{"formula": "Al1 Cr1 Se3", "sg": "P21/m, monoclinic", "case": "free-standing 2D crystal, 1-layer slab", "xc": "TASK", "maximum local spin moment [μ_B]": 3.466}
{"formula": "Cu2 Mn1 Rb2 Te4", "case": "thin (110)-oriented layer, roughly 8 angstroms thick, using the ordered phase's crystallographic axes, outermost tellurium atoms replaced by selenium", "xc": "GGA-PBEsol", "maximum local spin moment [μ_B]": 3.023}
{"formula": "TiMo2Se2Te4", "sg": "P3m1", "case": "neutral Mo vacancy (site 2 of 2), 36-atom cell", "xc": "B1WC", "maximum local spin moment [μ_B]": 0.101}
{"formula": "Gd1 P1", "case": "thin (001)-oriented layer, ca. 8 Å thick, outermost gadolinium exchanged for zirconium", "xc": "HSE", "maximum local spin moment [μ_B]": 6.892}
{"formula": "KMnCl3", "sg": "P4/mbm", "experiment": "KMnCl3 (α, Pnma): ordered moment = 4.6 μB (for Mn)", "xc": "HSE", "remark": "not the ground state", "maximum local spin moment [μ_B]": 4.601}
{"formula": "Au1 Bi2 K5", "sg": "R-3m, rhombohedral", "case": "neutral K vacancy (V_K) (next to 6 Bi and 8 K), 32 atoms/cell", "xc": "B1WC", "maximum local spin moment [μ_B]": 0.061}
{"formula": "Mo2 S1 Te3", "sg": "P-6m2, hexagonal", "case": "substitutional Fe impurity at the Mo site (Fe_Mo) (site 1 of 3), on 1 of 12 sublattice sites", "xc": "BEEF-vdW", "maximum local spin moment [μ_B]": 1.599}
{"formula": "Co2PtNi", "sg": "P4/mmm", "xc": "HSE", "maximum local spin moment [μ_B]": 2.216}